DFT results

When Ni6In2SnSb in P-6m2, no. 187 is calculated with SCAN (remark: doubtful: it includes the strain energy of another functional's geometry), the E_f is -0.12 eV atom⁻¹.

When Ni6Mn5Fe in C2/m, no. 12 is calculated with BEEF-vdW (remark: doubtful: it includes the strain energy of another functional's geometry), the E_f is 0.05 eV atom⁻¹.

We ran DFT-LDA on BeMnSe2 in I-42d, no. 122 and found that its E_f is -0.41 eV atom⁻¹.

When Cu4Si in I4/m, no. 87 is calculated with DFT-LDA (remark: doubtful: it includes the strain energy of another functional's geometry), the E_f is -0.06 eV atom⁻¹.

When HfTaNb2O8 in C2/m, no. 12 is calculated with r2SCAN meta-GGA, the E_f is -3.04 eV atom⁻¹.

We ran WC on TiMnSb in P4/nmm, no. 129 (remark: doubtful: it includes the strain energy of another functional's geometry) and found that its E_f is -0.30 eV atom⁻¹.

We ran PET-OMat-S (machine-learned potential) on Hf3NiCo2 in P-3m1, no. 164 and found that its E_f is -0.40 eV atom⁻¹.

When PdAgZnIn in F-43m is calculated with RPA@r2SCAN, the E_f is -0.31 eV atom⁻¹.